Simulation summary

Formula & Space group & Functional & Result \\
\hline
BaSr$_2$SnO$_5$ & #71 & r2SCAN & splitting of the top two valence bands 0.13 eV \\
TiCoAl2 & P4/mmm & r2SCAN & V$_{zz}$ at the Ti nucleus 2.00 ×10²¹ V/m²; asymmetry parameter η of the Ti EFG tensor 0.52; absolute value of the nuclear quadrupole coupling constant of titanium 11.9 MHz; highest Ti NQR frequency 2.48 MHz; V$_{zz}$ at the Co nucleus 1.96 ×10²¹ V/m²; asymmetry parameter η of the Co EFG tensor 0.23 \\
CrFeRh & #107 & r2SCAN & plasma frequency ω$_p$ 1.74 eV; √⟨v_F²⟩ 2.87 ×10⁵ m/s; ρλ 50.8 ×10⁻¹⁶ Ω m²; smallest intraband plasma frequency 1.04 eV; maximum Drude plasma frequency 2.00 eV; best-axis ρλ 37.9 ×10⁻¹⁶ Ω m² \\
Sc$_2$PdZn$_{16}$ & #160 & r2SCAN & V/N 14.9 A^3/atom \\